r2SCAN+rVV10 gives a surface O atom (bonded to 2 Zr, and to Zr of the adsorbate; 0.3 Å below the adsorbate-free surface's top heavy atom) beside the adsorbed product of the step O-H* + ZrBr4 → O-ZrBr3* + HBr on hydroxylated m-ZrO2(-111) slab with 4.5 bridge-bonded OH per nm² of surface (surface concentration Γ = 0.75 nm⁻²) (remark: the product may have lower forms) a min. O-Zr bond distance of 2.15 Å, a max. O-Zr bond distance of 2.26 Å and an oxygen–zirconium bond distance to the adsorbate of 2.00 Å.